Simulation summary

Compound, Space group, Case, Method, Remark, Result
"TiN(111), with a full layer of NH in the places of the next N", -, "reaction N-H* + InMe3 → N-InMe2* + CH4 (first ligand exchange), 0.93 nm² slab cell", r2SCAN+rVV10, -, "ΔZPE‡ (transition state minus adsorbed state) -0.12 eV; zero-point vibrational energy (ZPVE) correction to the TS energy, relative to the separated reactants -0.12 eV; zero-point vibrational contribution to ΔE_ads in the pre-reaction state 0.01 eV; ZPE(separated products) − ZPE(separated reactants) -0.02 eV"
dication [MoO(H2O)5]²⁺ in water, -, "distorted octahedral structure, 2S + 1 = 1", B3LYP-D4/C-PCM with no outer waters, -, Mo–oxo bond length 1.669 Å; shortest Mo–O(aqua) bond length 2.109 Å; max. molybdenum–water bond length r(Mo–Ow) 2.362 Å
neutral Mg atom interacting with a neutral Zn atom in vacuum, -, "unrestricted formalism, lowest electronic state obtained", scalar-relativistic CCSD(T), unlike r2SCAN's, net number of unpaired electrons at 1.6 Å 0.00
AsGaIn≡As• defect near the interface of Al2O3 on As-ended In0.5Ga0.5As(001), -, "1.3 Å from interface 2 on the In0.5Ga0.5As side, bottom As-terminated In0.5Ga0.5As(001) surface in contact with Al2O3", HISS, one site in one model; a metastable level in HSE06; the defect moves or rebonds away from this site; the same calculation in HSE06 failed its lab check on Si and SiC, thermodynamic charge-state transition energy (+1/0) from the valence band top of In0.5Ga0.5As 0.05 eV
monoclinic ZrO2, P21/c, "C(O) defect, charge -1, spin 1/2, on the O site with 4 Zr at a mean 2.21 Å, about C1 symmetry, nucleus: C with 4 Zr at 2.17 to 2.28 Å, part of the defect and with the most spin", PBEsol on HSE06 geometries, this charge is never the stable one, A_iso(¹³C) 29.8 MHz; ¹³C anisotropic hyperfine parameter b (A∥ = a + 2b) 52.8 MHz; N↑ − N↓ in the atom's Voronoi cell 0.637 electrons
Si(100)-(2×1) with one Si–OH and one Si–H on every dimer (same-side OH ordering along the row), -, "reaction O-H* + InMe3 → O-InMe2* + CH4 (first ligand exchange), periodic cell with a 1.18 nm² cross section", transition-state theory on rev-vdW-DF2//r2SCAN+rVV10, r2SCAN+rVV10 missed its lab check on barriers, log10 of the reaction rate per free site (s⁻¹) from the gas phase at 1 Torr and 100 °C 4.1; log10 of the reaction rate per free site (s⁻¹) from the gas phase at 1 Torr and 200 °C 3.4; log10 of the reaction rate per free site (s⁻¹) from the gas phase at 1 Torr and 300 °C 2.9; log10 of the reaction rate per free site (s⁻¹) from the gas phase at 1 Torr and 400 °C 2.6; common logarithm of the rate coefficient in s⁻¹ for reaction from the adsorbed state at T = 100 °C 7.6; common logarithm of the rate coefficient in s⁻¹ for reaction from the adsorbed state at T = 200 °C 8.9
wurtzite AlN with Gd on 41.7% of the cation sites, -, "stress-free, one quasi-random Al28Gd20N48 cell", r2SCAN, the same calculation in r2SCAN+rVV10 missed its lab check, high-frequency relative permittivity ε∞ perpendicular to c 5.63; high-frequency dielectric constant parallel to the c axis 5.66
"Ti(OiPr)4 adsorbed on Ge(100)-(2×1), with one H on each dimer atom", -, "coverage 0.39 per nm², intact", rev-vdW-DF2//r2SCAN+rVV10, not checked against measurements, "E_slab+ads − E_slab − E_ads,free -0.66 eV"
fourth transition state in the aqueous cleavage of the Si-N bond of Si(NH2)3-NHSiH3 (a cluster model of silicon nitride) by HF with H3O⁺, -, "3 further explicit waters, etchant at 1 mol/L, its parts already together, associative path; at this point: H transfer", B3LYP-D4/C-PCM, -, d(Si–N) for the bond to the leaving group 1.885 Å; magnitude of the imaginary wavenumber 615 cm⁻¹
"amorphous multicomponent oxide with In, Ga and Zn cations in a mole ratio of 1:1:2", -, "In atom (bonded to 5 O and 1 H; to 5 O without the defect; 2.42 Å from the defect) at interstitial H (charge -1; as H on metal; nearest metals Ga at 1.6 Å, Ga at 2.4 Å, In at 2.4 Å, Zn at 2.5 Å and Zn at 3.2 Å)", LAK on r2SCAN geometries, "such values missed their lab check, which had only other elements; a learned potential made the glass; usually not the lowest form at this charge; the sign means little, as η is near 1", quadrupole coupling constant C_Q of ¹¹⁵In 209 MHz
amorphous In-Ga-Zn oxide (In:Ga:Zn = 3:1:1), -, "O atom (bonded to 2 Ga and 1 Zn at 1.84 to 2.03 Å), defect-free, quenched sample 1", r2SCAN, "such values missed their lab check; a learned potential made the glass; the sign means little, as η is near 1", nuclear quadrupole coupling constant C_Q of ¹⁷O 3.66 MHz; η (EFG) 0.97
"tBuCOOH adsorbed on Ru(0001), with a full layer of H in fcc hollows", -, "molecular adsorption, coverage 0.99 nm⁻²", r2SCAN+rVV10, not checked against measurements, "E_slab+ads − E_slab − E_ads,free -0.52 eV"
"monoclinic ZrO2, space group P21/c, with Ge substituted on 3.12% of the cation sublattice", -, "cell and ions relaxed to zero stress, single Zr31GeO64 SQS cell", HSE06, not checked against measurements, computed electronic band gap (counting any defect levels) 5.2 eV
Cl-atom loss on electron ionization of gaseous HfCl(OH)2 (products: Hf(OH)2⁺ + Cl + 2 e⁻), -, -, ωB97M-V//ωB97X-D3(BJ), not checked against measurements, minimum energy thermochemically required for the reaction at 0 K 11.70 eV
gaseous Si2H4, -, name: disilene, PBE0-D3(BJ)//ωB97X-D3(BJ), -, vertical IE 7.96 eV; AIE 7.83 eV
amorphous InGaZnO4 generated with a cooling rate of 270 K/ps, -, "O atom (bonded to 3 In and 1 Ga; 2.91 Å from the defect) at an O vacancy (charge +2; the missing O was bonded to 2 In and 2 Zn; nearest metals In at 2.2 Å, In at 2.4 Å, Zn at 2.7 Å, Zn at 2.9 Å and Zn at 3.1 Å)", HSE06 on r2SCAN geometries, such values missed their lab check; a learned potential made the glass, nuclear quadrupole coupling constant C_Q of ¹⁷O -3.07 MHz